Calculated properties

CuIn5Pd4 (No. 156) (+2% biaxial strain in the (0001) plane, other dimensions held) was studied in PET-MAD-S 1.6 (machine-learned potential), where its strain-induced change in total energy equals 6.706 meV atom⁻¹ and its average of the two in-plane principal stresses (tension taken as positive) equals 2.754 GPa.